diamond-cubic Ge (space group Fd-3m), vacancy of Ge next to interstitial H, at the measured lattice, charge 0, spin 1/2, about Cs symmetry, nucleus: Ge with 4 Ge at 2.45 to 2.48 Å, 2.48 Å from the atom with the most spin, mean of 2 alike by PBEsol on HSE06 geometries (remark: probably depends on the cell's size; sensitive to the k-mesh; rough, as it's sensitive to the k-mesh; the isotropic part lacks core polarization) => isotropic component of the germanium-73 hyperfine tensor -7.59 MHz, b(⁷³Ge) (hyperfine tensor with A∥ = a + 2b) -1.84 MHz
zinc blende Si0.5Ge0.5 (space group F-43m), Cd substituting for Si, an ordered alloy, charge -1, spin 1/2, about Cs symmetry, nucleus: Ge with 3 Si at 2.36 to 2.39 Å and 1 Cd at 2.52 Å, 4.14 Å from the atom with the most spin, mean of 2 alike by PBEsol on HSE06 geometries (remark: sensitive to the k-mesh; the isotropic part lacks core polarization) => isotropic component of the germanium-73 hyperfine tensor -2.83 MHz, b(⁷³Ge) (hyperfine tensor with A∥ = a + 2b) -1.79 MHz